Computed values

gas-phase transition state leading from Pt(CH3)2(CO)2 and CH4 to the oxidative-addition product PtH(CH3)3(CO)2, on the singlet surface / ωB97X-D3(BJ) / breaking C–H bond length 1.52 Å / Mayer bond order of the scissile carbon–hydrogen bond 0.46 / r(Pt–C) for the bond being formed 2.25 Å / Mayer bond order of the developing platinum–carbon bond 0.52 / r(Pt–H) for the bond being formed 1.64 Å / Mayer bond order of the developing platinum–hydrogen bond 0.50
Cu(dmap)2 + OH → Cu(CH3N(CH3)CHCH(CH3)O)(dmap) + H2O (gas-phase abstraction), dmap: 1-dimethylamino-2-propoxide / ωB97X-D3(BJ) / first reactant's reacting C–H bond length 1.10 Å / C-H Mayer BO (reacting bond, reactant 1) 0.90 / Hirshfeld charge q_Cu in reactant 1 0.57 e / partial charge on the reacting carbon atom of the first reactant (Hirshfeld) -0.04 e
gas-phase abstraction by OH from Sn(N(CH3)2)4, giving Sn(CH3NCH2)(N(CH3)2)3 + H2O / ωB97X-D3(BJ) / first reactant's reacting C–H bond length 1.11 Å / C-H Mayer BO (reacting bond, reactant 1) 0.95 / Hirshfeld charge q_Sn in reactant 1 0.66 e / partial charge on the reacting carbon atom of the first reactant (Hirshfeld) -0.07 e